Computed values

Compound; System; Functional; Remark; Result
O vacancy with 2 N in place of 2 O beside it near the interface of amorphous Al2O3 on amorphous InGaZnO4; 1.2 Å into the amorphous Al2O3 from interface 1; DFT (r2SCAN); "one site in one model; the glass itself may hold the carrier; the defect moves or rebonds away from this site; includes a wider rearrangement of the stack; the same calculation in HSE06 missed its lab check"; (+3/0) charge transition level above the VBM of amorphous InGaZnO4 0.70 eV
Sn_Ga+F near the a-SiO2/a-InGaZnO4 interface (model 2); 2.5 Å into the amorphous InGaZnO4 from interface 1; hybrid DFT (HSE06); "one site in one model; the glass itself may hold the carrier; includes a wider rearrangement of the stack; its depth differs with its charge; this method missed its lab check"; (+2/0) charge transition level above the VBM of amorphous InGaZnO4 0.55 eV